amorphous InGaZnO₄ (a-InGaZnO₄), In atom (with a share of the trapped electrons; neighbours O at 2.11, 2.11, 2.13 and 2.28 Å; nearest metal In at 3.11 Å; 2.1 Å from the defect) at an O vacancy (charge 0; the missing O was bonded to 2 In, 1 Ga and 1 Zn; nearest metals In at 1.9 Å, Zn at 2.0 Å, Ga at 2.0 Å, In at 2.1 Å and Zn at 3.3 Å) by r²SCAN (remark: a learned potential made the glass) → change in atomic-sphere s occupancy Δns (same atom, with the defect minus without) 0.06